| compound | space group | method | remark | K_0 [GPa] |
|---|---|---|---|---|
| Sr2ZrGeO6 | Amm2, no. 38 | MACE-MPA-0 (machine-learned potential) | doubtful: the cell is unstable against strain in DFT | 102 |